{"compound": "Au2In4Pb", "space_group": "I4mm", "method": "PET-OMAD-S (machine-learned potential)", "lowest optical phonon at the zone centre (negative if imaginary) [cm⁻¹]": 12.26}
{"compound": "Y3Au2Pd3", "space_group": "P-62m", "method": "PET-OMat-S (machine-learned potential)", "lowest optical phonon at the zone centre (negative if imaginary) [cm⁻¹]": 49.35}
{"compound": "Cs2MgGe", "space_group": "Cmcm", "method": "DFT (PBEsol)", "lowest optical phonon at the zone centre (negative if imaginary) [cm⁻¹]": 34.23}
{"compound": "C20H14F4O4", "space_group": "P-1", "system": "pressurized to 2 GPa", "method": "CHGNet 0.3.0+D3(BJ) (machine-learned potential)", "lowest optical phonon at the zone centre (negative if imaginary) [cm⁻¹]": 50.54}